HSE gives tetragonal V₂La₃N₆ (space group I4/mmm) a density of states within about 0.4 eV of the Fermi level of 0.128 states/eV per atom.
r²SCAN predicts that trigonal Nb₃Si₅C₈ (space group P3m1) (at p = 9 GPa) has a density of states within about 0.4 eV of the Fermi level of 0.328 states/eV per atom.
r²SCAN gives monoclinic Pt₃Co₇Fe₂ (space group Cm) (biaxially strained by -1% in the (001) plane) a density of states within about 0.4 eV of the Fermi level of 0.811 states/eV per atom, a spin polarisation near the Fermi level of -65.51 % and a largest spin moment on one atom of 3.000 μB.
optB88-vdW predicts that orthorhombic Sn₂Nb (space group Fddd) has a density of states within about 0.4 eV of the Fermi level of 0.544 states/eV per atom.
r²SCAN gives orthorhombic GaAlFe₂Cr₄ (space group Pmmn) (biaxially strained by -1% in the (010) plane) a density of states within about 0.4 eV of the Fermi level of 0.712 states/eV per atom and a mean in-plane stress, positive in tension of -5.134 GPa.
r2SCAN+SOC gives monoclinic Cu₄SiGeTe₆ (space group Cm) (biaxially strained by -0.8% in the (100) plane) a density of states within about 0.4 eV of the Fermi level of 0.190 states/eV per atom.
AM05 gives tetragonal Pb₂Co₄MnTi (space group P4/nmm) a density of states within about 0.4 eV of the Fermi level of 0.598 states/eV per atom, a spin polarisation near the Fermi level of 7.73 % and a largest spin moment on one atom of 3.340 μB.
mBEEF gives monoclinic ScYTe₄ (space group C2/m) a density of states within about 0.4 eV of the Fermi level of 0.337 states/eV per atom.
HSE predicts that triclinic BiGaTe₂ (space group P1̄) has a density of states within about 0.4 eV of the Fermi level of 0.276 states/eV per atom.
r²SCAN predicts that InGa6Sb5As2 (space group R3m) (-3% biaxial strain in the (0001) plane) has a density of states within about 0.4 eV of the Fermi level of 0.030 states/eV per atom, an energy relative to the unstrained cell of 21.86 meV/atom and a mean in-plane stress, positive in tension of -4.318 GPa.
BLYP gives orthorhombic ordered Ga₀.₆₂₅Al₀.₃₇₅Bi (space group Amm2) a density of states within about 0.4 eV of the Fermi level of 0.085 states/eV per atom.
HSE predicts that monoclinic CdAl₇Ir₂Ba₂ (space group P2/m) has a density of states within about 0.4 eV of the Fermi level of 0.352 states/eV per atom.
r²SCAN gives monoclinic Sc₂HfLa₆ (space group C2/m) (C2/m ordering, 33% unlike pairs) a density of states within about 0.4 eV of the Fermi level of 1.239 states/eV per atom.
LDA gives tetragonal La₅BaSe₈ (space group I4̄) (same cell size and shape as BaLa₅S₈) a density of states within about 0.4 eV of the Fermi level of 0.537 states/eV per atom.
GGA-PBEsol gives monoclinic In₂AlCu₃Pt₆ (space group C2/m) a density of states within about 0.4 eV of the Fermi level of 0.254 states/eV per atom, a shear modulus (Hill average) of 70.64 GPa, a Young's modulus (Hill average) of 190.0 GPa, a Poisson's ratio (Hill average) of 0.345, a longitudinal speed of sound in a polycrystal of 4.421 km/s and a transverse speed of sound in a polycrystal of 2.151 km/s.
r2SCAN+rVV10 predicts that tetragonal Al₅CoRu₅Nb (space group I4̄m2) (at p = 3 GPa) has a density of states within about 0.4 eV of the Fermi level of 0.517 states/eV per atom.
OFR2 gives LaIrSi (space group P213) (at 2 GPa) a density of states within about 0.4 eV of the Fermi level of 0.385 states/eV per atom.
r²SCAN gives cubic Ir₂FeIn (space group Pm3̄m) a density of states within about 0.4 eV of the Fermi level of 0.513 states/eV per atom, a spin polarisation near the Fermi level of -36.60 % and a largest spin moment on one atom of 3.344 μB.
LAK predicts that monoclinic Pb₅Si₄C₃ (space group Pm) (at p = 2 GPa) has a density of states within about 0.4 eV of the Fermi level of 0.218 states/eV per atom.
HSE gives CoPdZrSi2 (space group C2) a density of states within about 0.4 eV of the Fermi level of 0.395 states/eV per atom.
LDA predicts that MnPt9Au2 (space group P4/mmm) has a density of states within about 0.4 eV of the Fermi level of 1.006 states/eV per atom, a spin polarisation near the Fermi level of 11.32 % and a largest spin moment on one atom of 3.385 μB.
r²SCAN predicts that Rh2CoBi (space group I4/mmm) (spins 120° spiral) has a density of states within about 0.4 eV of the Fermi level of 0.460 states/eV per atom, a largest spin moment on one atom of 2.080 μB and an energy relative to the parallel start of 83.95 meV per Co atom.
LDA predicts that ZnIrBr6 (space group R-3) has a density of states within about 0.4 eV of the Fermi level of 0.553 states/eV per atom.
GGA-PBEsol gives tetragonal Sc₈AsP₃Sb₄ (space group I4/mmm) a density of states within about 0.4 eV of the Fermi level of 0.171 states/eV per atom.